Simulation summary

ZrSi₂C₃ in Imm2 / DFT-PBEsol / compression modulus 187 GPa
Mn3Co in Pm-3m / DFT-PBEsol (remark: doubtful) / compression modulus 311 GPa
ordered PbGe₀.₅Si₃.₅ in Imm2 / DFT (r2SCAN) / compression modulus 73 GPa
BaLaNi₂Sb₂ in P-3m1 / SevenNet-l3i5 (machine-learned potential) / compression modulus 62 GPa
Nb6Mn4AgPd in I4/mmm / DFT-PBEsol / compression modulus 206 GPa
K₂CaCdSb₂ in P-4m2 / PET-MAD-S 1.6 (machine-learned potential) / compression modulus 22 GPa
Ti3Ir2Si3 in P-62m / DFT-PBEsol / compression modulus 178 GPa
Cs₂ZrBr₆ in P-3m1 / DFT-PBEsol / compression modulus 12 GPa
Ca₆Te₂Se₃ in C2/m / DFT (LDA) / compression modulus 43 GPa
Li₄AgCl₅ in R-3m / hybrid DFT (HSE06) / compression modulus 34 GPa
Cd₇S₄Se₃ in R3m / Stillinger-Weber (force field) / compression modulus 58 GPa
Ag₂HgSnS₂Te₂ in C2 / DFT-PBEsol / compression modulus 49 GPa
CaMgTl₂Br₆ in R-3 / DFT-PBEsol / compression modulus 23 GPa
β-Ti₃Au in Pm-3n / DFT-PBEsol / compression modulus 153 GPa
Cr₅Pt in Cmmm / DFT-PBEsol (remark: doubtful) / compression modulus 204 GPa
wolframite-type ScTaO₄ / PET-OMAD-S (machine-learned potential) / compression modulus 176 GPa